Q: What does DFT (r2SCAN) give for MgTi₂MnIr₂Al₂ (P4̄m2)?
A: The 3d-projected electron count per Ti site in the occupied bands is 3.0, the EF-referenced center of mass of the occupied Ti 3d partial DOS is -2.33 eV, the 3d-projected electron count per Mn site in the occupied bands is 5.6, the EF-referenced center of mass of the occupied Mn 3d partial DOS is -3.11 eV, the 5d-projected electron count per Ir site in the occupied bands is 8.1 and the EF-referenced center of mass of the occupied Ir 5d partial DOS is -3.53 eV.

Q: What does r²SCAN+rVV10 give for SbBO₃ (Cc)?
A: The 2p-projected electron count per O site in the occupied bands is 5.0 and the band center ε_2p − E_VBM of occupied O states is -3.61 eV.

Q: What does DFT (r2SCAN) give for CdH₂Se₂O₈ (P2₁/c)?
A: The 2p-projected electron count per O site in the occupied bands is 4.9 and the band center ε_2p − E_VBM of occupied O states is -2.30 eV.

Task: estimate the r²SCAN+rVV10 result for BeIn₂Se₄ (beryllium indium selenide) (I4̄).
Answer: 5s-projected electron count per In site in the occupied bands 1.0, band center ε_5s − E_VBM of occupied In states -5.70 eV, 5p-projected electron count per In site in the occupied bands 1.6, 4p-projected electron count per Se site in the occupied bands 4.5 and band center ε_4p − E_VBM of occupied Se states -2.28 eV